DFT results

r2SCAN gives Be2GeSiP4 in I-4 a heat capacity per unit mass at constant volume and 298 K of 0.629 J g⁻¹ K⁻¹. r²SCAN+rVV10 gives AuInSe3Sn in Cmcm, No. 63 a heat capacity per unit mass at constant volume and 298 K of 0.217 J g⁻¹ K⁻¹. r2SCAN gives BaC2O6Sr in C2/c, No. 15 a heat capacity per unit mass at constant volume and 298 K of 0.476 J g⁻¹ K⁻¹. r²SCAN+rVV10 predicts that SrSn3Se4 in Pm has a heat capacity per unit mass at constant volume and 298 K of 0.256 J g⁻¹ K⁻¹. r²SCAN+rVV10 gives La2Se3 in Pnma, No. 62 a heat capacity per unit mass at constant volume and 298 K of 0.235 J g⁻¹ K⁻¹. r2SCAN gives Al3LaO7Sr in Cmm2, No. 35 a heat capacity per unit mass at constant volume and 298 K of 0.509 J g⁻¹ K⁻¹. r²SCAN+rVV10 predicts that Ba2Sr2P2O in I4/mmm has a heat capacity per unit mass at constant volume and 298 K of 0.312 J g⁻¹ K⁻¹. r2SCAN gives Ca3O8Ta2 in Cmce, No. 64 a heat capacity per unit mass at constant volume and 298 K of 0.411 J g⁻¹ K⁻¹. r²SCAN+rVV10 predicts that Rb2PbThSe4 in P2/m has a heat capacity per unit mass at constant volume and 298 K of 0.211 J g⁻¹ K⁻¹. r2SCAN gives AsGePZn in Cc, No. 9 a heat capacity per unit mass at constant volume and 298 K of 0.370 J g⁻¹ K⁻¹. r²SCAN+U gives CoNaO4P in P2_1/c, No. 14 a heat capacity per unit mass at constant volume and 298 K of 0.687 J g⁻¹ K⁻¹. r2SCAN predicts that O3Sr2Zn in C2/c, No. 15 has a heat capacity per unit mass at constant volume and 298 K of 0.447 J g⁻¹ K⁻¹.